Simulation summary

Task: estimate the MACE-MPA-0 (machine-learned potential) result for Ag2Zn2TeO6 [C2/m].
Answer: Voigt–Reuss–Hill shear modulus 22.45 GPa, Young's modulus (Voigt–Reuss–Hill average) 60.54 GPa, Hill-averaged Poisson ratio 0.348, aggregate compressional wave velocity V_P 4.083 km/s, polycrystalline transverse sound velocity 1.969 km/s and elastic-constant Debye temperature T_D 268.0 K

Task: estimate the PET-MAD-S 1.6 (machine-learned potential) result for MgHg2S3 [Cm].
Answer: Voigt–Reuss–Hill shear modulus 14.55 GPa, Young's modulus (Voigt–Reuss–Hill average) 40.15 GPa, Hill-averaged Poisson ratio 0.380, aggregate compressional wave velocity V_P 3.599 km/s, polycrystalline transverse sound velocity 1.586 km/s and elastic-constant Debye temperature T_D 182.4 K

Q: What does MEAM (force field) give for Fe3Co2Ni3 [P3m1]?
A: The Voigt–Reuss–Hill shear modulus is 74.49 GPa, the Young's modulus (Voigt–Reuss–Hill average) is 198.5 GPa, the elastic stiffness constant C11 is 305.5 GPa, the elastic stiffness constant C12 is 152.8 GPa, the elastic stiffness constant C13 is 130.2 GPa and the elastic stiffness constant C33 is 337.4 GPa.

Task: estimate the MEAM (force field) result for Mn3Co7 [P4/mmm] (remark: not the ground state).
Answer: Voigt–Reuss–Hill shear modulus 68.85 GPa, Young's modulus (Voigt–Reuss–Hill average) 183.6 GPa, elastic stiffness constant C11 295.7 GPa, elastic stiffness constant C12 109.7 GPa, elastic stiffness constant C13 150.8 GPa and elastic stiffness constant C33 237.4 GPa

Task: estimate the PET-OMat-S (machine-learned potential) result for Ti3TaGa2C2 [P3m1].
Answer: Voigt–Reuss–Hill shear modulus 100.1 GPa, Young's modulus (Voigt–Reuss–Hill average) 243.6 GPa, elastic stiffness constant C11 280.1 GPa, elastic stiffness constant C12 79.09 GPa, elastic stiffness constant C13 82.17 GPa and elastic stiffness constant C33 245.1 GPa

Q: What does MACE-MPA-0 (machine-learned potential) give for Ga5AlN3Sb3 [Cm]?
A: The Voigt–Reuss–Hill shear modulus is 18.23 GPa, the Young's modulus (Voigt–Reuss–Hill average) is 49.45 GPa, the Hill-averaged Poisson ratio is 0.356, the aggregate compressional wave velocity V_P is 3.787 km/s, the polycrystalline transverse sound velocity is 1.789 km/s and the elastic-constant Debye temperature T_D is 224.5 K.

Q: What does PET-OMat-S (machine-learned potential) give for Sc5Co4Ga [P4/mmm]?
A: The Voigt–Reuss–Hill shear modulus is 49.06 GPa, the Young's modulus (Voigt–Reuss–Hill average) is 127.2 GPa, the elastic stiffness constant C11 is 172.4 GPa, the elastic stiffness constant C12 is 71.57 GPa, the elastic stiffness constant C13 is 78.95 GPa and the elastic stiffness constant C33 is 138.5 GPa.

Task: estimate the HSE06 result for Mg2Cd2HgSeTe4 [Cm].
Answer: Voigt–Reuss–Hill shear modulus 14.60 GPa, Young's modulus (Voigt–Reuss–Hill average) 39.07 GPa, formation energy referenced to the Imm2 phases of Cd4HgSeTe4 and Mg4HgSeTe4 1.373 meV/atom, Hill-averaged Poisson ratio 0.337, aggregate compressional wave velocity V_P 3.352 km/s and polycrystalline transverse sound velocity 1.660 km/s

Q: What does PET-OMat-S (machine-learned potential) give for Hf2Ni2AlSb [I-42d]?
A: The Voigt–Reuss–Hill shear modulus is 79.36 GPa, the Young's modulus (Voigt–Reuss–Hill average) is 196.9 GPa, the elastic stiffness constant C11 is 250.6 GPa, the elastic stiffness constant C12 is 67.19 GPa, the elastic stiffness constant C13 is 64.63 GPa and the elastic stiffness constant C33 is 245.3 GPa.

Task: estimate the PET-MAD-S 1.6+D3(BJ) (machine-learned potential) result for SnPbTi2O6 [I4mm].
Answer: Voigt–Reuss–Hill shear modulus 41.20 GPa, Young's modulus (Voigt–Reuss–Hill average) 102.8 GPa, formation energy referenced to the P4mm phases of PbTiO3 and SnTiO3 -0.352 meV/atom, Hill-averaged Poisson ratio 0.248, aggregate compressional wave velocity V_P 4.297 km/s and polycrystalline transverse sound velocity 2.488 km/s

Q: What does PET-OMAD-S (machine-learned potential) give for ScAgTiSeS3 [C2/m]?
A: The Voigt–Reuss–Hill shear modulus is 20.87 GPa, the Young's modulus (Voigt–Reuss–Hill average) is 57.24 GPa, the highest Γ-point phonon frequency of the simulation cell is 360.5 cm^-1, the formation energy referenced to the Imma phases of ScAgTiS4 and ScAgTiSe4 is 7.165 meV/atom, the Hill-averaged Poisson ratio is 0.371 and the aggregate compressional wave velocity V_P is 4.841 km/s.

Q: What does PET-OMat-S (machine-learned potential) give for CrPt4 [I4/m]?
A: The Voigt–Reuss–Hill shear modulus is 80.49 GPa, the Young's modulus (Voigt–Reuss–Hill average) is 214.0 GPa, the elastic stiffness constant C11 is 301.9 GPa, the elastic stiffness constant C12 is 147.0 GPa, the elastic stiffness constant C13 is 176.0 GPa and the elastic stiffness constant C33 is 280.7 GPa.

Q: What does PBEsol give for MgZnGeO4 [Imma]?
A: The Voigt–Reuss–Hill shear modulus is 83.98 GPa, the Young's modulus (Voigt–Reuss–Hill average) is 217.8 GPa, the highest Γ-point phonon frequency of the simulation cell is 734.5 cm^-1, the formation energy referenced to the Fd-3m phases of Mg2GeO4 and Zn2GeO4 is -5.133 meV/atom, the Hill-averaged Poisson ratio is 0.296 and the aggregate compressional wave velocity V_P is 7.437 km/s.

Task: estimate the MACE-MPA-0 (machine-learned potential) result for Sn4Se5 [I4/m].
Answer: Voigt–Reuss–Hill shear modulus 16.86 GPa, Young's modulus (Voigt–Reuss–Hill average) 43.80 GPa, elastic stiffness constant C11 66.50 GPa, elastic stiffness constant C12 19.28 GPa, elastic stiffness constant C13 17.53 GPa and elastic stiffness constant C33 87.21 GPa

Q: What does PBEsol give for Nb2AsP [C2]?
A: The Voigt–Reuss–Hill shear modulus is 109.1 GPa, the Young's modulus (Voigt–Reuss–Hill average) is 274.6 GPa and the Hill-averaged Poisson ratio is 0.259.

Task: estimate the GFN1-xTB (tight binding) result for InAl3P2As2 [Cm].
Answer: Voigt–Reuss–Hill shear modulus 26.57 GPa, Young's modulus (Voigt–Reuss–Hill average) 70.16 GPa, Hill-averaged Poisson ratio 0.321, calculated Vickers hardness (empirical relation) 4.011 GPa, aggregate compressional wave velocity V_P 5.178 km/s and polycrystalline transverse sound velocity 2.661 km/s

Q: What does SevenNet-0 (machine-learned potential) give for MAX-phase Zr2GaC?
A: The Voigt–Reuss–Hill shear modulus is 42.06 GPa, the Young's modulus (Voigt–Reuss–Hill average) is 113.0 GPa, the elastic stiffness constant C11 is 171.5 GPa, the elastic stiffness constant C12 is 81.13 GPa, the elastic stiffness constant C13 is 101.5 GPa and the elastic stiffness constant C33 is 174.9 GPa.

Q: What does PET-MAD-S 1.6 (machine-learned potential) give for Nb2IrPd [P4/mmm]?
A: The Voigt–Reuss–Hill shear modulus is 84.02 GPa, the Young's modulus (Voigt–Reuss–Hill average) is 222.4 GPa, the elastic stiffness constant C11 is 348.6 GPa, the elastic stiffness constant C12 is 109.5 GPa, the elastic stiffness constant C13 is 156.9 GPa and the elastic stiffness constant C33 is 347.9 GPa.

Task: estimate the PET-OMat-S+D3(BJ) (machine-learned potential) result for InGa3Al6As6Sb4 [C2].
Answer: Voigt–Reuss–Hill shear modulus 31.61 GPa, Young's modulus (Voigt–Reuss–Hill average) 80.71 GPa, highest Γ-point phonon frequency of the simulation cell 361.0 cm^-1, formation energy referenced to the I-4m2 phases of Ga2Al3As3Sb2 and In2Al3As3Sb2 0.761 meV/atom, Hill-averaged Poisson ratio 0.277 and calculated Vickers hardness (empirical relation) 4.773 GPa

Q: What does PBEsol give for LaPd2SbP [P4/nmm]?
A: The Voigt–Reuss–Hill shear modulus is 39.66 GPa, the Young's modulus (Voigt–Reuss–Hill average) is 107.3 GPa, the elastic stiffness constant C11 is 172.9 GPa, the elastic stiffness constant C12 is 97.83 GPa, the elastic stiffness constant C13 is 89.69 GPa and the elastic stiffness constant C33 is 191.4 GPa.

Task: estimate the Stillinger-Weber (force field) result for Cd2Zn4SSe5 [Cm].
Answer: Voigt–Reuss–Hill shear modulus 32.05 GPa, Young's modulus (Voigt–Reuss–Hill average) 82.55 GPa, highest Γ-point phonon frequency of the simulation cell 417.5 cm^-1, Hill-averaged Poisson ratio 0.288, aggregate compressional wave velocity V_P 4.507 km/s and polycrystalline transverse sound velocity 2.461 km/s

Q: What does MACE-MPA-0 (machine-learned potential) give for Y10FeNiTe8 [P4/m]?
A: The Voigt–Reuss–Hill shear modulus is 29.63 GPa, the Young's modulus (Voigt–Reuss–Hill average) is 75.32 GPa, the highest Γ-point phonon frequency of the simulation cell is 183.2 cm^-1, the Hill-averaged Poisson ratio is 0.271, the aggregate compressional wave velocity V_P is 3.994 km/s and the polycrystalline transverse sound velocity is 2.238 km/s.

Task: estimate the PET-OMat-S (machine-learned potential) result for Cu4SnPb7 [P-43m].
Answer: Voigt–Reuss–Hill shear modulus 12.33 GPa, Young's modulus (Voigt–Reuss–Hill average) 33.85 GPa, highest Γ-point phonon frequency of the simulation cell 113.7 cm^-1, formation energy referenced to the Fm-3m phases of CuSn2 and CuPb2 2.494 meV/atom, Hill-averaged Poisson ratio 0.372 and aggregate compressional wave velocity V_P 2.479 km/s

Task: estimate the HSE06 result for B1 PbS.
Answer: Voigt–Reuss–Hill shear modulus 32.87 GPa, Young's modulus (Voigt–Reuss–Hill average) 82.78 GPa, elastic stiffness constant C11 135.9 GPa, elastic stiffness constant C12 18.00 GPa, elastic stiffness constant C44 21.77 GPa and Hill-averaged Poisson ratio 0.259
In experiments on it, the shear modulus is 33 GPa (cubic, polycrystal, 293 K), the Young's modulus is 68.95 GPa (polycrystal, resonant ultrasound spectroscopy), the C11 is 124 GPa, the C12 is 29.8 GPa (300 K), the C44 is 25 GPa (single crystal) and the Poisson's ratio is 0.28 (300 K, ultrasonic pulse-echo).

Q: What does r2SCAN give for TiRhP [F-43m]?
A: The Voigt–Reuss–Hill shear modulus is 65.70 GPa, the Young's modulus (Voigt–Reuss–Hill average) is 176.2 GPa, the elastic stiffness constant C11 is 241.4 GPa, the elastic stiffness constant C12 is 156.4 GPa, the elastic stiffness constant C44 is 87.94 GPa and the Hill-averaged Poisson ratio is 0.341.

Task: estimate the SevenNet-0 (machine-learned potential) result for Ag3TeSe3F [R3m].
Answer: Voigt–Reuss–Hill shear modulus 4.10 GPa, Young's modulus (Voigt–Reuss–Hill average) 11.77 GPa, elastic stiffness constant C11 42.66 GPa, elastic stiffness constant C12 32.48 GPa, elastic stiffness constant C13 23.79 GPa and elastic stiffness constant C33 35.48 GPa

Q: What does PBEsol give for Ca2Hf3O8 [C2/m]?
A: The Voigt–Reuss–Hill shear modulus is 54.89 GPa, the Young's modulus (Voigt–Reuss–Hill average) is 143.4 GPa, the Hill-averaged Poisson ratio is 0.306, the aggregate compressional wave velocity V_P is 5.360 km/s and the polycrystalline transverse sound velocity is 2.835 km/s.

Q: What does MACE-MPA-0 (machine-learned potential) give for AgInTeSe [P2_1]?
A: The Voigt–Reuss–Hill shear modulus is 10.70 GPa, the Young's modulus (Voigt–Reuss–Hill average) is 29.21 GPa, the highest Γ-point phonon frequency of the simulation cell is 199.7 cm^-1, the formation energy referenced to the P21 phases of AgInTe2 and AgInSe2 is 6.871 meV/atom, the Hill-averaged Poisson ratio is 0.365 and the aggregate compressional wave velocity V_P is 3.016 km/s.

Q: What does PET-OMAD-S (machine-learned potential) give for Ba4Pt4Ga6SnPb [P1]?
A: The Voigt–Reuss–Hill shear modulus is 24.61 GPa, the Young's modulus (Voigt–Reuss–Hill average) is 64.47 GPa, the highest Γ-point phonon frequency of the simulation cell is 193.3 cm^-1, the formation energy referenced to the Cm phases of Ba2Pt2Ga3Sn and Ba2Pt2Ga3Pb is 0.327 meV/atom, the Hill-averaged Poisson ratio is 0.310 and the aggregate compressional wave velocity V_P is 3.154 km/s.

Q: What does PET-OMat-S (machine-learned potential) give for CaLa4N4 [I4/m]?
A: The Voigt–Reuss–Hill shear modulus is 41.69 GPa, the Young's modulus (Voigt–Reuss–Hill average) is 105.2 GPa, the elastic stiffness constant C11 is 108.1 GPa, the elastic stiffness constant C12 is 45.25 GPa, the elastic stiffness constant C13 is 55.44 GPa and the elastic stiffness constant C33 is 142.1 GPa.

Task: estimate the PET-OMAD-S (machine-learned potential) result for Nb4InC2Se [P-6m2].
Answer: Voigt–Reuss–Hill shear modulus 86.97 GPa, Young's modulus (Voigt–Reuss–Hill average) 220.7 GPa, elastic stiffness constant C11 264.6 GPa, elastic stiffness constant C12 83.76 GPa, elastic stiffness constant C13 121.2 GPa and elastic stiffness constant C33 251.8 GPa

Task: estimate the PET-MAD-S 1.6 (machine-learned potential) result for YScGa [Pnma].
Answer: Voigt–Reuss–Hill shear modulus 34.29 GPa, Young's modulus (Voigt–Reuss–Hill average) 88.12 GPa, Hill-averaged Poisson ratio 0.285, aggregate compressional wave velocity V_P 4.937 km/s, polycrystalline transverse sound velocity 2.707 km/s and elastic-constant Debye temperature T_D 311.1 K